First-principles data

Compound	Space group	System	Theory	Surface energy [J/m2]
RbIO$_{3}$	R3m	(01$\bar{1}$1) facet	r2SCAN+rVV10	0.50
Tm2TeO6	P42/mnm	(110) surface	r2SCAN	1.37
W$_{3}$Al$_{2}$C	P4$_{1}$32	(2 1 1) facet	r2SCAN	2.33
ScTe	P6$_{3}$/mmc	(10$\bar{1}$0) facet	r2SCAN	0.56